First-principles data

At the r²SCAN level, a Ga atom (neighbours O at 1.86, 1.86, 1.88 and 2.04 Å; H at 1.77 Å; nearest metal Ga at 2.79 Å; 1.77 Å from the defect) at an O vacancy holding two H (charge +2; as one H on metal and a hydroxyl; the missing O was bonded to 2 Ga and 1 Zn; nearest metals Ga at 1.7 Å, Ga at 1.9 Å, Zn at 2.3 Å, Zn at 2.7 Å and Ga at 3.4 Å) in a-GaZnO (Ga:Zn = 1:1) (remark: such values missed their lab check; a learned potential made the glass) shows a ⁷¹Ga quadrupolar coupling constant C_Q of 13.2 MHz and an asymmetry η_Q of the quadrupole coupling tensor of 0.84.
At the HISS level, an O vacancy near the HfO2/Ga-terminated GaAs(001) interface (5.7 Å into the amorphous HfO2 from interface 2, the lower cation-terminated (001) face of GaAs against HfO2, at a site bonded to 3 Hf) (remark: one site in one model; one charge is only metastable; not converged with the cell's size; the same calculation in HSE06 missed its lab check) shows a (+1/0) charge transition level above the VBM of GaAs of 3.02 eV.
At the r2SCAN+rVV10 level, the reaction Ga-O + CH3OH → Ga-OCH3 + H-O of one molecule with one Ga-O bond in a-InGaZnO4 (at one 1.86 Å bond picked as typical, with the attacked Ga bonded to 5 O, and the leaving O to 2 Ga, 1 In and 1 Zn at angles of 91°, 100° and 158° to the bond, in the product) (remark: a learned potential made the glass; other bonds change too; the attacked bond doesn't fully break) shows a Bader charge on the attacked Ga atom of 1.94 e, an AIM charge on the departing oxygen atom of -1.26 e, a Bader charge on the O atom of the molecule of -1.23 e and a partial charge (Bader) on the transferred H of 0.60 e.
At the LC-ωPBE-D3(BJ)/SMD//B3LYP-D4 level, Ga–As oxidation by Cl2(aq) in GaAs modeled as the Ga(OH)2(H2O)-AsH2 cluster (stepwise oxidative pathway, 1 M etchant, 3 added explicit waters) (remark: this method missed its lab check; includes the metal's uptake of water; the metal may hold too few waters) shows a G(reactant complex) − G(separated reactants) at 25 °C of 9.4 kJ mol⁻¹, a Gibbs energy of the intermediate relative to the separated reactants (with the bond whole and no new group other than water on the metal after the oxidant has split, 25 °C) of -218.2 kJ/mol, a Gibbs energy of the second transition state relative to the separated reactants, Ga–Cl forms and Ga–As breaks, 25 °C of -209.0 kJ mol⁻¹ and a G_rel of the product complex (25 °C, reference: infinitely separated reactants) of -312.1 kJ mol⁻¹.
At the optB88-vdW//rev-vdW-DF2 level, the reaction CH3N(CH3)CHCH2* → N(CH3)2* + CH2CH* on Ni/Si-terminated NiSi(010) (axes b < a < c) (remark: the same calculation in rev-vdW-DF2 missed its lab check) shows a transition-state energy relative to the adsorbed reactant of 0.87 eV and a transition-state energy relative to the gas-phase reactant of -1.16 eV.
According to ωB97M-V/SMD//B3LYP-D4, InCl2(H2O)–PH2 + H3O⁺(aq) (In–P acid hydrolysis, InP cluster model) (microsolvated by 3 additional H2O, c(etchant) = 1 mol/L, bond hydrolysis) (remark: this method missed its lab check; includes the metal's uptake of water; the metal may hold too few waters) has an electronic energy of the first transition state relative to the separated reactants (2 H transfers) of 7.9 kJ/mol.
At the r2SCAN+rVV10 level, a surface Hf atom (bonded to 4 F and 4 O; 2.3 Å below the adsorbate-free surface's top heavy atom) beside intact adsorbed HF on HfO2(-111) (monoclinic, fluorinated, F coverage 18.3 nm⁻²) (adsorbate coverage of 0.76 per nm²) (remark: the surface is metastable, as it has a lower form; a bond of the surface opens) shows a shortest Hf–F bond length of 1.99 angstrom, a largest bonded Hf–F distance of 2.19 angstrom, a shortest Hf–O bond length of 2.09 angstrom and a largest bonded Hf–O distance of 2.33 angstrom.
According to r2SCAN + Landauer transport, the Al-terminated θ-CuAl2(110) / 7 atomic planes of N-terminated rock-salt TaN(111) / Al-terminated θ-CuAl2(110) junction (bottom-to-top order, 3:7:3 commensurate interface supercell (surface cells per layer), max. strain 2.1%, layer-to-layer twist of close-packed rows 17°, then 17°) (remark: this method missed its lab check on sharp joins of pure metals; an idealized interface; a form of nearly equal energy has another resistance; a layer is distorted or partly rebuilt; may not be converged) has a specific resistance (resistance × area) of 15.7 fΩ m² and a Landauer conductance per unit area of 0.05960 ×10¹⁵ S/m².
According to optB88-vdW//rev-vdW-DF2, CH3CH(CH3)NH2 on the θ-CuAl2(101) surface terminated by Al and Cu (remark: the same calculation in rev-vdW-DF2 missed its lab check) has a binding energy to the surface (negative if bound) of -1.21 eV and a formation energy referenced to gas-phase CH4, NH3 and H2 of 0.87 eV.
At the HISS level, a Si vacancy near the interface of ZrO2/SiO2 on Si(001) (7.2 Å into the Si from interface 1, the upper (001) face of Si against SiO2, at a site bonded to 4 Si, Fermi level at the VBM of Si, against Si) (remark: one site in one model; the defect moves or rebonds away from this site; not checked against measurements) shows a formation energy, charge state -1 of 5.49 eV.
According to r2SCAN + one-dimensional multiphonon theory with HSE06 coupling, Ag_Si in zinc-blende Si0.5Ge0.5 (ordered-alloy cell, N↑ − N↓ equivalent to 2 μB with defect charge -1 and 1 μB with defect charge -2) (remark: the spin is unsure; such values missed their lab check badly, and real capture can be far faster) has an electron capture cross section by direct multiphonon emission at 300 K for the defect in charge state -1 of 3.4e-19 cm².
At the GGA-PBEsol level, Y/V co-substituted Pca2₁ ZrO2 (Y on 6.25% of cation sites, V on 6.25% of cation sites) (stress-free, one Zr28Y2V2O64 SQS, monodomain, 1 = long axis, 3 = polarization direction with fluorite as the nonpolar reference) (remark: not checked against measurements) shows a piezoelectric modulus e31 of -1.46 C/m², a piezoelectric modulus e32 of -1.87 C/m², a piezoelectric modulus e15 of 0.44 C/m² and a piezoelectric modulus e24 of 0.85 C/m².
At the DD-PBE0 on r2SCAN geometries level, an interstitial Co in organosilicate glass (SiCOH) with CH2 making up a quarter of the inter-silicon bridges (total cell charge 0, mean over cells of the lowest-energy site) (remark: not checked against measurements; the glass is a bond-switching model) shows a solution energy relative to a free cobalt atom of -0.77 eV.
According to HSE06 on r2SCAN geometries, an In atom (bonded to 6 O at 2.02 to 2.51 Å) in a-InGaO (In:Ga = 1:2) (melt-quench model no. 5, without defects) (remark: such values missed their lab check, which had only other elements; a learned potential made the glass) has a C_Q(¹¹⁵In) of -295 MHz.
According to binary-encounter-Bethe (BEB) theory on G0W0 levels//ωB97X-D3(BJ), gaseous MoCl5(AsH3) (name: (arsine)pentachloromolybdenum) (remark: not checked against measurements) has a total ionisation cross section σ_ion for 70 eV electrons of 28.0 Å², a total ionisation cross section σ_ion for 100 eV electrons of 26.6 Å², a total ionisation cross section σ_ion for 200 eV electrons of 20.3 Å², a total ionisation cross section σ_ion for 500 eV electrons of 11.6 Å² and a total ionisation cross section σ_ion for 1000 eV electrons of 6.92 Å².
At the DFT-LDA level, In+La co-substituted AlN in the zinc blende structure (cation site fractions: In 16.7%, La 16.7%) (σ = 0, single SQS configuration, Al32In8La8N48) (remark: not checked against measurements) shows a lattice parameter a of 4.619 angstrom.